Computed values

Crystal	Symmetry	Functional	Result
Ba₂Sr₃Pd₂	C2/m, no. 12	r²SCAN	volume-normalized absorption cross section of a small nanosphere in water (400–700 nm) 37 μm²/μm³; volume-normalized absorption cross section of a small nanosphere in water (700–1350 nm) 7.8 μm²/μm³
HoCo₁₂B₆	R3̄m, no. 166	r²SCAN	Drude plasma energy ħΩ_p 2.77 eV; Fermi-surface rms average of vF 2.19 ×10⁵ m/s; resistivity–mean free path product (ρλ) 16.9 ×10⁻¹⁶ Ω m²; lowest Drude plasma frequency 2.45 eV; Drude plasma energy (maximum over directions) 2.91 eV; resistivity–mean free path product along the best axis 16.7 ×10⁻¹⁶ Ω m²
Sr₂NiRhO₅	Cc, no. 9	HSE	computed energy gap 0.92 eV
Sb₃Te	Pmm2, no. 25	r2SCAN+rVV10	Bader partial charge averaged over Sb sites 0.10 e; Bader partial charge averaged over Te sites -0.29 e
Sc5HfIn6	Immm	r²SCAN	electron occupation of the 5p subshell per indium atom 2.4; occupied In 5p band center relative to the Fermi level -2.71 eV
BaPd₄Si₂	P4₂/mnm, no. 136	r²SCAN	real part ε1 of the complex permittivity for 633 nm light -5.4; imaginary part of the dielectric constant at a wavelength of 633 nm 14
barium metasilicate	P1̄, no. 2	r²SCAN	mh* at 3° from [110] 2.0 m_0; mh* at 7° from [11̄0] 19 m_0; hole mass 6° off the ab-plane normal 42 m_0
AgCuFeF₆	C2/c, no. 15	r2SCAN+U shifted to the HSE06 gap	principal refractive index at 589 nm (40° from a) 1.59; index of refraction for b-polarized light (589 nm) 1.70; n at 589 nm along the indicatrix axis 41° from the crystallographic c axis 1.72
Sr₂GaTeSe₅	Cmc2₁, no. 36	r2SCAN+rVV10	electron occupation of the 4s subshell per gallium atom 1.1; occupied Ga 4s band center relative to the Fermi level -8.01 eV; electron occupation of the 4p subshell per gallium atom 1.8; electron occupation of the 5s subshell per tellurium atom 1.9; occupied Te 5s band center relative to the Fermi level -12.18 eV; electron occupation of the 5p subshell per tellurium atom 3.4
Ca2MgZnBi4	I-4m2	r2SCAN+rVV10	electron occupation of the 3d subshell per zinc atom 10; occupied Zn 3d band center relative to the Fermi level -7.78 eV; electron occupation of the 6s subshell per bismuth atom 1.9; occupied Bi 6s band center relative to the Fermi level -11.00 eV; electron occupation of the 6p subshell per bismuth atom 4.2; occupied Bi 6p band center relative to the Fermi level -2.53 eV
Cs₂Rb₃AtO₆	C2/m, no. 12	r²SCAN	r²SCAN energy gap without spin-orbit interaction 1.57 eV
SmZrF₇	P2₁, no. 4	r²SCAN	electron effective mass m* 3.50 m_0
Co₄Ni₂Rh₃	C2/m, no. 12	r²SCAN	site-projected magnetic moment of Ni 0.87 μ_B
Ba₃Ir₂Ga₄	C2/m, no. 12	r²SCAN	⟨ε2^inter⟩ (800–2500 nm) 29
NaMgSbCl6	P-31c	HSE	computed direct band gap 4.35 eV; computed Eg^SOC 4.11 eV; computed SOC-corrected minimum direct gap 4.21 eV
PaCrAl	C2/m, no. 12	r²SCAN	magnitude of the Al quadrupole coupling constant 6.47 MHz; highest ν_NQR(Al) 1.79 MHz